B82-Zr2Al (P63/mmc); r2SCAN+rVV10//rev-vdW-DF2; E_form -0.41 eV per atom